DFT results

low-cristobalite SiO₂(101) (single-silanol coverage: 4.9 nm⁻²), band of the bend of OH bonded to Si (mixed with the Si-O stretch of OH bonded to Si; motion of the slab's own bonds; the lower in wavenumber of 2 such; one mode per cell) at the reacting site before the step O-SiMe3* + Al2Me6 → O-Al2Me5* + SiMe4 (earlier: SiMe3(NMe2) binds at O-H and loses NMe2 as HNMe2), 1.6 nm² cell / rev-vdW-DF2 (remark: such values missed their lab check in r2SCAN+rVV10) / wave number (harmonic): 866 1/cm